Within DFT-r2SCAN, Sc3ZnC [Pm-3m, #221] is found to have a net magnetic moment μ of 0.18 μ_B/atom.

Li3Cu4CoO8 [C2/m, #12] was studied in r²SCAN, from the optical spectrum, where its plasma frequency ω_p of the free electrons equals 2.27 eV.